First-principles data

| formula | symmetry | system | theory | remark | result |
|---|---|---|---|---|---|
| 4H-SiC | P6_3mc | As-F pair (AsSi–FC), 4H polytype, charge +1, spin 1/2, on the hexagonal site of Si and the quasi-cubic site of C, about C1 symmetry, nucleus: Si with 4 C at 1.88 to 1.90 Å, 2.96 Å from the atom with the most spin | HSE06 | - | integrated spin magnetization in the atom's Voronoi volume 0.025 electrons; integrated s spin density inside the atomic PAW sphere 0.003 electrons; atomic p spin population ρp (PAW sphere) 0.004 electrons; d-orbital spin population in the atom's PAW sphere 0.006 electrons |
| Si | - | Bi-Se pair (BiSi–SeSi), charge 0, spin 1/2, about C3v symmetry, nucleus: Si with 4 Si at 2.34 to 2.36 Å, 5.79 Å from the atom with the most spin, mean of 3 alike | r2SCAN on HSE06 geometries | probably depends on the cell's size | integrated spin magnetization in the atom's Voronoi volume 0.006 electrons |
| ferroelectric orthorhombic HfO2 | - | F-N pair (FO–NO), charge -1, spin 1/2, on the O site with 3 Hf at a mean 2.10 Å and the O site with 4 Hf at a mean 2.18 Å, about C1 symmetry, nucleus: Hf with 7 O at 2.04 to 2.24 Å, 3.37 Å from the atom with the most spin | HSE06 | this charge is never the stable one; the electron may be partly the host's own | integrated spin magnetization in the atom's Voronoi volume 0.020 electrons; integrated s spin density inside the atomic PAW sphere 0.001 electrons; d-orbital spin population in the atom's PAW sphere 0.019 electrons |
| Hf1 O4 Zr1 | Pc | Sr-Ti pair (SrHf–TiHf), polar orthorhombic phase, Hf and Zr in alternate (001) planes, charge -1, spin 1/2, about C1 symmetry, nucleus: Hf with 7 O at 2.03 to 2.27 Å, 2.08 Å from the atom with the most spin | r2SCAN on HSE06 geometries | this charge is never the stable one | integrated spin magnetization in the atom's Voronoi volume -0.013 electrons |